Cr3CoTe8 [C2/m, No. 12], freestanding sheet, 1L | r²SCAN+rVV10 | magnetic moment: 0.67 μB per atom
La2Ni4AgP3 [P-4m2, No. 115], neutral interstitial Ni, 30-atom supercell | HSE06 hybrid DFT | density of states within about 0.4 eV of the Fermi level: 0.346 states/eV per atom
TiCoP(010) surface [Pnma, No. 62], 7.0-Å-thick slab | DFT (PBEsol) | work function: 4.43 eV
Zr2Pt2GaBi [I-42d, No. 122] | r²SCAN+rVV10 | hole mass (harmonic mean over directions): 0.455 m_e
Ca2Pd3Zn [R-3m, No. 166], neutral Ca vacancy defect, 24-atom simulation cell, with respect to the elemental phases | LAK (remark: doubtful: it includes the strain energy of another functional's geometry) | formation energy: 0.83 eV
Cs2NbBr2I4 [I4/mmm, No. 139], neutral Cs vacancy defect, 36-atom simulation cell, with respect to the elemental phases | PET-OMAD-S (machine-learned potential) | formation energy: 2.79 eV
Hg2SnGeAs2P2 [C2, No. 5] | r2SCAN meta-GGA | density: 6.576 g/cm³ | mean distance to the nearest neighbour: 2.455 Å | lattice constant a: 8.366 Å | lattice constant b: 11.54 Å | lattice constant c: 5.906 Å | β of the conventional cell: 134.6 °
BaLa2FeS5 [I4/mcm, No. 140], neutral Ba vacancy defect, 36-atom simulation cell, with respect to the elemental phases | r2SCAN meta-GGA | formation energy: 5.30 eV